DFT results

PET-OMat-S (machine-learned potential) gives tetragonal RuNiLaGe₂ (P4/nmm) a polycrystalline shear modulus in the Voigt-Reuss-Hill approximation of 47.76 GPa, a VRH-averaged elastic modulus E of 125.9 GPa, an elastic stiffness coefficient c11 of 181.8 GPa, an elastic stiffness coefficient c12 of 68.39 GPa, an elastic stiffness coefficient c13 of 95.02 GPa and an elastic stiffness coefficient c33 of 156.6 GPa.
PET-OMat-S (machine-learned potential) predicts that Pd2PtNiSi4 (Amm2) has a polycrystalline shear modulus in the Voigt-Reuss-Hill approximation of 50.25 GPa, a VRH-averaged elastic modulus E of 136.2 GPa, a Poisson's ratio (Voigt–Reuss–Hill average) of 0.356, a longitudinal sound velocity vl (polycrystalline) of 5.085 km/s, a polycrystalline transverse sound velocity of 2.407 km/s and an elastic Debye temperature θD of 335.7 K.
PET-OMat-S (machine-learned potential) gives orthorhombic Pr₅P₄S (Immm) a polycrystalline shear modulus in the Voigt-Reuss-Hill approximation of 47.21 GPa, a VRH-averaged elastic modulus E of 117.7 GPa, a Poisson's ratio (Voigt–Reuss–Hill average) of 0.247, a longitudinal sound velocity vl (polycrystalline) of 5.051 km/s, a polycrystalline transverse sound velocity of 2.929 km/s and an elastic Debye temperature θD of 326.8 K.
PET-OMat-S (machine-learned potential) gives tetragonal Sn₂Pd₂Y (P4/nmm) a polycrystalline shear modulus in the Voigt-Reuss-Hill approximation of 16.27 GPa, a VRH-averaged elastic modulus E of 46.12 GPa, an elastic stiffness coefficient c11 of 98.55 GPa, an elastic stiffness coefficient c12 of 84.71 GPa, an elastic stiffness coefficient c13 of 88.93 GPa and an elastic stiffness coefficient c33 of 131.3 GPa.
MACE-MPA-0 (machine-learned potential) gives tetragonal SnAgZr (I4/mmm) a polycrystalline shear modulus in the Voigt-Reuss-Hill approximation of 39.96 GPa, a VRH-averaged elastic modulus E of 106.3 GPa, an elastic stiffness coefficient c11 of 145.9 GPa, an elastic stiffness coefficient c12 of 95.93 GPa, an elastic stiffness coefficient c13 of 73.99 GPa and an elastic stiffness coefficient c33 of 161.3 GPa.
DFT-r2SCAN predicts that tetragonal ZnAl₂Te₄ (zinc aluminum telluride) (P4̄2m) has a polycrystalline shear modulus in the Voigt-Reuss-Hill approximation of 23.04 GPa, a VRH-averaged elastic modulus E of 57.65 GPa, an elastic stiffness coefficient c11 of 58.55 GPa, an elastic stiffness coefficient c12 of 33.24 GPa and an elastic stiffness coefficient c13 of 26.64 GPa.
r²SCAN+D3(BJ) gives triclinic C₄H₂₀B₄Cl₂N₂O₆ (P1̄) (at 3 GPa) a polycrystalline shear modulus in the Voigt-Reuss-Hill approximation of 9.65 GPa, a VRH-averaged elastic modulus E of 26.38 GPa and a Poisson's ratio (Voigt–Reuss–Hill average) of 0.367.
PET-OMAD-S (machine-learned potential) gives tetragonal Mg₃BeS₄ (I4̄2m) (on the lattice of BeCd3S4) a polycrystalline shear modulus in the Voigt-Reuss-Hill approximation of 24.44 GPa, a VRH-averaged elastic modulus E of 62.88 GPa, an elastic stiffness coefficient c11 of 71.21 GPa, an elastic stiffness coefficient c12 of 37.86 GPa, an elastic stiffness coefficient c13 of 38.51 GPa and an elastic stiffness coefficient c33 of 69.55 GPa.
DFT-PBEsol predicts that trigonal B₆P₂AsSb₃ (P3m1) has a polycrystalline shear modulus in the Voigt-Reuss-Hill approximation of 100.2 GPa, a VRH-averaged elastic modulus E of 237.4 GPa, an elastic stiffness coefficient c11 of 261.8 GPa, an elastic stiffness coefficient c12 of 71.07 GPa, an elastic stiffness coefficient c13 of 31.77 GPa and an elastic stiffness coefficient c33 of 339.3 GPa.
MACE-MPA-0 (machine-learned potential) gives cubic PtCo₄W (F4̄3m) a polycrystalline shear modulus in the Voigt-Reuss-Hill approximation of 111.3 GPa, a VRH-averaged elastic modulus E of 292.9 GPa, an elastic stiffness coefficient c11 of 401.3 GPa, an elastic stiffness coefficient c12 of 198.0 GPa, an elastic stiffness coefficient c44 of 118.2 GPa and a Poisson's ratio (Voigt–Reuss–Hill average) of 0.316.
SevenNet-l3i5 (machine-learned potential) gives cubic InCr₆P (Pm3̄) a polycrystalline shear modulus in the Voigt-Reuss-Hill approximation of 78.36 GPa, a VRH-averaged elastic modulus E of 216.6 GPa, an elastic stiffness coefficient c11 of 445.1 GPa, an elastic stiffness coefficient c12 of 237.6 GPa, an elastic stiffness coefficient c44 of 64.86 GPa and a Poisson's ratio (Voigt–Reuss–Hill average) of 0.382.
SevenNet-l3i5 (machine-learned potential) gives Ti2TaNbNi2Ga10 (I4/mmm) a polycrystalline shear modulus in the Voigt-Reuss-Hill approximation of 21.19 GPa, a VRH-averaged elastic modulus E of 59.97 GPa, an elastic stiffness coefficient c11 of 187.9 GPa, an elastic stiffness coefficient c12 of 87.96 GPa, an elastic stiffness coefficient c13 of 93.71 GPa and an elastic stiffness coefficient c33 of 143.5 GPa.
PET-MAD-S 1.6 (machine-learned potential) predicts that triclinic GaAl₃N₃P (P1) has a polycrystalline shear modulus in the Voigt-Reuss-Hill approximation of 88.10 GPa, a VRH-averaged elastic modulus E of 222.9 GPa, a maximum zone-centre phonon frequency ω_max of the modelled cell of 729.2 cm-1, a relative energy vs. Pm ordering of -20.87 meV atom⁻¹, a Poisson's ratio (Voigt–Reuss–Hill average) of 0.265 and an empirically estimated Vickers hardness of 13.30 GPa.
PET-MAD-S 1.6 (machine-learned potential) predicts that orthorhombic In₅BSb₆ (C222) has a polycrystalline shear modulus in the Voigt-Reuss-Hill approximation of 24.60 GPa, a VRH-averaged elastic modulus E of 63.05 GPa, a Poisson's ratio (Voigt–Reuss–Hill average) of 0.281, an empirically estimated Vickers hardness of 3.715 GPa, a longitudinal sound velocity vl (polycrystalline) of 3.734 km/s and a polycrystalline transverse sound velocity of 2.060 km/s.
DFT-r2SCAN gives cubic Y₃Ga₅O₁₂ (YGG) (Ia3̄d) a polycrystalline shear modulus in the Voigt-Reuss-Hill approximation of 89.99 GPa, a VRH-averaged elastic modulus E of 230.6 GPa, an elastic stiffness coefficient c11 of 288.1 GPa, an elastic stiffness coefficient c12 of 119.3 GPa and an elastic stiffness coefficient c44 of 93.90 GPa. Experimentally, it has a shear modulus of 92 GPa (garnet, single crystal, average from measured elastic constants, Brillouin scattering), a Young's modulus of 235 GPa (garnet, single crystal, average from measured elastic constants, Brillouin scattering), a C11 of 290.3 GPa (garnet, single crystal, 300 K), a C12 of 117 GPa (garnet) and a C44 of 95.52 GPa (garnet, single crystal).
PET-OMat-S (machine-learned potential) gives Cu4AgAl5 (P4/mmm) a polycrystalline shear modulus in the Voigt-Reuss-Hill approximation of 24.54 GPa, a VRH-averaged elastic modulus E of 68.36 GPa, an elastic stiffness coefficient c11 of 143.9 GPa, an elastic stiffness coefficient c12 of 92.06 GPa, an elastic stiffness coefficient c13 of 96.74 GPa and an elastic stiffness coefficient c33 of 109.1 GPa.
SevenNet-0 (machine-learned potential) gives trigonal IrLiRbF₆ (P312) a polycrystalline shear modulus in the Voigt-Reuss-Hill approximation of 9.98 GPa, a VRH-averaged elastic modulus E of 26.60 GPa, an elastic stiffness coefficient c11 of 42.31 GPa, an elastic stiffness coefficient c12 of 23.38 GPa, an elastic stiffness coefficient c13 of 17.93 GPa and an elastic stiffness coefficient c33 of 36.75 GPa.
MACE-MPA-0 (machine-learned potential) predicts that tetragonal WPbF₆ (I4/m) (remark: doubtful) has a polycrystalline shear modulus in the Voigt-Reuss-Hill approximation of 16.75 GPa, a VRH-averaged elastic modulus E of 44.73 GPa, an elastic stiffness coefficient c11 of 67.60 GPa, an elastic stiffness coefficient c12 of 54.16 GPa, an elastic stiffness coefficient c13 of 13.74 GPa and an elastic stiffness coefficient c33 of 109.0 GPa.
MACE-MPA-0 (machine-learned potential) gives NiPd8In5 (Amm2) a polycrystalline shear modulus in the Voigt-Reuss-Hill approximation of 21.66 GPa, a VRH-averaged elastic modulus E of 61.00 GPa, a Poisson's ratio (Voigt–Reuss–Hill average) of 0.408, a longitudinal sound velocity vl (polycrystalline) of 3.672 km/s, a polycrystalline transverse sound velocity of 1.445 km/s and an elastic Debye temperature θD of 189.7 K.
PET-OMat-S (machine-learned potential) gives TiCoNi2Al4 (P4/mmm) a polycrystalline shear modulus in the Voigt-Reuss-Hill approximation of 72.13 GPa, a VRH-averaged elastic modulus E of 185.0 GPa, an elastic stiffness coefficient c11 of 245.6 GPa, an elastic stiffness coefficient c12 of 75.70 GPa, an elastic stiffness coefficient c13 of 112.4 GPa and an elastic stiffness coefficient c33 of 184.4 GPa.
DFT-PBEsol predicts that tetragonal In₃AuP₂Te₂ (P4̄m2) has a polycrystalline shear modulus in the Voigt-Reuss-Hill approximation of 20.75 GPa, a VRH-averaged elastic modulus E of 55.66 GPa, an elastic stiffness coefficient c11 of 87.56 GPa, an elastic stiffness coefficient c12 of 37.21 GPa, an elastic stiffness coefficient c13 of 49.49 GPa and an elastic stiffness coefficient c33 of 77.66 GPa.
PET-OMat-S+D3(BJ) (machine-learned potential) predicts that trigonal Sn₃Hf₂S₄Se₆ (P3m1) has a polycrystalline shear modulus in the Voigt-Reuss-Hill approximation of 18.90 GPa, a VRH-averaged elastic modulus E of 48.25 GPa, an elastic stiffness coefficient c11 of 118.1 GPa, an elastic stiffness coefficient c12 of 31.94 GPa, an elastic stiffness coefficient c13 of 14.02 GPa and an elastic stiffness coefficient c33 of 33.26 GPa.
BLYP predicts that AgBC4N4 (P-43m) has a polycrystalline shear modulus in the Voigt-Reuss-Hill approximation of 4.01 GPa, a VRH-averaged elastic modulus E of 11.58 GPa, an elastic stiffness coefficient c11 of 37.02 GPa, an elastic stiffness coefficient c12 of 32.78 GPa and an elastic stiffness coefficient c44 of 6.14 GPa.
rigid-ion Morse (force field) predicts that rhombohedral TiAl₂BaO₆ (R3) (R3 order with 67% unlike pairs) has a polycrystalline shear modulus in the Voigt-Reuss-Hill approximation of 42.08 GPa, a VRH-averaged elastic modulus E of 110.2 GPa, a maximum zone-centre phonon frequency ω_max of the modelled cell of 814.1 cm-1, an E − E(R3̄ order, 67% unlike pairs) of 9.434 meV atom⁻¹, a Poisson's ratio (Voigt–Reuss–Hill average) of 0.309 and a longitudinal sound velocity vl (polycrystalline) of 6.137 km/s.
r²SCAN+D3(BJ) predicts that triclinic C₂₆H₁₂Se₈ (P1̄) has a polycrystalline shear modulus in the Voigt-Reuss-Hill approximation of 5.09 GPa, a VRH-averaged elastic modulus E of 13.42 GPa and a Poisson's ratio (Voigt–Reuss–Hill average) of 0.319.
PET-OMat-S (machine-learned potential) predicts that rhombohedral In₄ZnMgSe₈ (R3m) has a polycrystalline shear modulus in the Voigt-Reuss-Hill approximation of 12.95 GPa, a VRH-averaged elastic modulus E of 35.75 GPa, an elastic stiffness coefficient c11 of 84.27 GPa, an elastic stiffness coefficient c12 of 39.13 GPa, an elastic stiffness coefficient c13 of 29.07 GPa and an elastic stiffness coefficient c33 of 84.39 GPa.
EAM (force field) gives trigonal Mo₃W₂Ta₄ (P3̄m1) a polycrystalline shear modulus in the Voigt-Reuss-Hill approximation of 99.77 GPa, a VRH-averaged elastic modulus E of 261.8 GPa, an elastic stiffness coefficient c11 of 372.8 GPa, an elastic stiffness coefficient c12 of 168.3 GPa, an elastic stiffness coefficient c13 of 158.3 GPa and an elastic stiffness coefficient c33 of 374.9 GPa.
MACE-MPA-0 (machine-learned potential) predicts that tetragonal Pd₃ZrSr₂Sb₄ (P4̄m2) has a polycrystalline shear modulus in the Voigt-Reuss-Hill approximation of 13.98 GPa, a VRH-averaged elastic modulus E of 39.29 GPa, an elastic stiffness coefficient c11 of 89.23 GPa, an elastic stiffness coefficient c12 of 51.30 GPa, an elastic stiffness coefficient c13 of 59.86 GPa and an elastic stiffness coefficient c33 of 108.7 GPa.
MACE-MPA-0 (machine-learned potential) gives B1 strontium monoxide a polycrystalline shear modulus in the Voigt-Reuss-Hill approximation of 56.56 GPa, a VRH-averaged elastic modulus E of 139.2 GPa, an elastic stiffness coefficient c11 of 167.4 GPa, an elastic stiffness coefficient c12 of 45.57 GPa, an elastic stiffness coefficient c44 of 53.82 GPa and a Poisson's ratio (Voigt–Reuss–Hill average) of 0.231. Experimentally, it has a shear modulus of 58.7 GPa (300 K, Hill average of single-crystal elastic constants), a Young's modulus of 142.3 GPa (300 K, Hill average of single-crystal elastic constants), a C11 of 160.1 GPa (rock salt, single crystal), a C12 of 45 GPa (NaCl type, single crystal, 298 K), a C44 of 59 GPa (rock salt, single crystal) and a Poisson's ratio of 0.21.
MACE-MPA-0 (machine-learned potential) predicts that KNaSrCaCl6 (R3) has a polycrystalline shear modulus in the Voigt-Reuss-Hill approximation of 9.23 GPa, a VRH-averaged elastic modulus E of 24.24 GPa, an elastic stiffness coefficient c11 of 33.39 GPa, an elastic stiffness coefficient c12 of 16.03 GPa, an elastic stiffness coefficient c13 of 16.60 GPa and an elastic stiffness coefficient c33 of 29.48 GPa.
MACE-MPA-0 (machine-learned potential) gives rhombohedral RuSrBa₂O₆ (R3̄) a polycrystalline shear modulus in the Voigt-Reuss-Hill approximation of 15.25 GPa, a VRH-averaged elastic modulus E of 43.45 GPa, an elastic stiffness coefficient c11 of 130.8 GPa, an elastic stiffness coefficient c12 of 84.90 GPa, an elastic stiffness coefficient c13 of 73.55 GPa and an elastic stiffness coefficient c33 of 140.2 GPa.
SevenNet-0 (machine-learned potential) predicts that rhombohedral BiTaLi₂O₆ (R3) has a polycrystalline shear modulus in the Voigt-Reuss-Hill approximation of 61.17 GPa, a VRH-averaged elastic modulus E of 149.7 GPa, an elastic stiffness coefficient c11 of 161.8 GPa, an elastic stiffness coefficient c12 of 44.12 GPa, an elastic stiffness coefficient c13 of 56.76 GPa and an elastic stiffness coefficient c33 of 177.1 GPa.